DFT (LDA) run on LiAlMo2O8 (space group P-1) finished: calculated width of the largest electronic gap close to EF = 3.759 eV, calculated occupied-unoccupied gap = 3.759 eV
DFT-PBEsol run on Ir-Rh-Co compound Ir₅RhCo₈ (space group C2, #5) finished: volume per atom = 12.0 Å3/atom
DFT (r2SCAN) run on calcium manganese bromide Ca₂MnBr₆, neutral point defect V(Br) (next to 3 Ca) in a sheet, vs. pure elements, 27 atoms/cell finished: ΔEf = 4.91 eV
hybrid DFT (HSE06) run on B₂O₅SrZn (space group C2, #5), neutral point defect V(B), 27 atoms per supercell finished: calculated occupied-unoccupied gap = 2.587 eV, total spin moment ms of the cell = 1 Bohr magnetons, maximum local spin moment = 0.515 Bohr magnetons